Computed values

| compound | case | theory | remark | O 1s binding energy shift in the initial-state approximation, relative to the O mean in the pristine film [eV] | initial-state ΔBE(O 1s) vs. the same atom without the defect [eV] |
|---|---|---|---|---|---|
| gallium zinc oxide (amorphous, 2 Ga per 1 Zn) | O atom (bonded to 1 Ga and 2 Zn; 3.09 Å from the defect) at interstitial H (charge -1; as a hydroxyl; nearest metals Ga at 2.4 Å, Ga at 2.4 Å, Ga at 2.6 Å, Ga at 2.9 Å and Ga at 3.0 Å) | r2SCAN | not checked against measurements; a learned potential made the glass; metals trap two of the electrons; includes a lasting rearrangement of the glass; without the cell's charged background, about 0.2 eV higher per unit of positive charge; with the core hole its sign may differ | -0.36 | 0.03 |
| amorphous In-Ga-Zn oxide (In:Ga:Zn = 1:4:1) | O atom (bonded to 1 In and 2 Ga; 3.80 Å from the defect) at interstitial H (charge +1; as a hydroxyl; nearest metals Ga at 2.4 Å, Ga at 2.6 Å, In at 2.6 Å, Zn at 2.8 Å and In at 3.3 Å) | r2SCAN | not checked against measurements; a learned potential made the glass; includes a lasting rearrangement of the glass; without the cell's charged background, about 0.2 eV higher per unit of positive charge; with the core hole its sign may differ | 0.01 | -0.02 |
| indium zinc oxide (amorphous, 5 In per 1 Zn) | O atom (bonded to 4 In; 3.08 Å from the defect) at interstitial H (charge +1; as a hydroxyl; nearest metals In at 2.5 Å, In at 2.6 Å, In at 2.7 Å, In at 2.8 Å and Zn at 2.9 Å) | r2SCAN | not checked against measurements; a learned potential made the glass; without the cell's charged background, about 0.2 eV higher per unit of positive charge; with the core hole its sign may differ | 0.21 | 0.31 |
| amorphous indium gallium zinc oxide with an atomic ratio of In:Ga:Zn = 1:3:6 | O atom (bonded to 1 In, 1 Ga and 1 Zn; 2.90 Å from the defect) at an O vacancy holding one H (charge +1; as H on metal; the missing O was bonded to 1 Ga and 3 Zn; nearest metals Zn at 1.7 Å, Zn at 2.1 Å, Ga at 2.7 Å, Zn at 2.7 Å and Ga at 3.5 Å) | r2SCAN | not checked against measurements; a learned potential made the glass; without the cell's charged background, about 0.2 eV higher per unit of positive charge; with the core hole its sign may differ | 0.02 | 0.26 |
| amorphous indium gallium zinc oxide with an atomic ratio of In:Ga:Zn = 2:1:1 | O atom (bonded to 2 In and 2 Zn; to 2 In, 1 Ga and 1 Zn without the defect; 2.41 Å from the defect) at interstitial H (charge +1; as a hydroxyl; nearest metals Zn at 2.5 Å, In at 2.6 Å, Zn at 2.7 Å, Ga at 2.9 Å and Zn at 2.9 Å) | r2SCAN | not checked against measurements; a learned potential made the glass; includes a lasting rearrangement of the glass; without the cell's charged background, about 0.2 eV higher per unit of positive charge; with the core hole its sign may differ | -0.23 | -0.03 |
| indium zinc oxide (amorphous, 2 In per 1 Zn) | O atom (bonded to 3 In and 1 Zn; 3.59 Å from the defect) at an O vacancy (charge +2; the missing O was bonded to 3 In; nearest metals In at 2.0 Å, In at 2.5 Å, In at 3.4 Å, In at 3.5 Å and In at 3.7 Å) | r2SCAN | not checked against measurements; a learned potential made the glass; without the cell's charged background, about 0.2 eV higher per unit of positive charge; with the core hole its sign may differ | 0.40 | 0.01 |
| gallium zinc oxide (amorphous, 1 Ga per 1 Zn) | O atom (bonded to 2 Ga and 1 Zn; 2.67 Å from the defect) at an O vacancy (charge 0; the missing O was bonded to 1 Ga and 3 Zn; nearest metals Zn at 1.5 Å, Zn at 1.6 Å, Zn at 1.9 Å, Ga at 1.9 Å and Zn at 3.7 Å) | r2SCAN | not checked against measurements; a learned potential made the glass; with the core hole its sign may differ | -0.41 | 0.33 |
| amorphous In-Ga oxide (In:Ga = 2:1) | O atom (bonded to 4 In; 3.33 Å from the defect) at an O vacancy holding two H (charge +2; as one H on metal and a hydroxyl; the missing O was bonded to 1 In and 2 Ga; nearest metals Ga at 2.0 Å, Ga at 2.1 Å, In at 2.4 Å, In at 3.0 Å and Ga at 3.7 Å) | r2SCAN | not checked against measurements; a learned potential made the glass; without the cell's charged background, about 0.2 eV higher per unit of positive charge; with the core hole its sign may differ | 0.38 | 0.01 |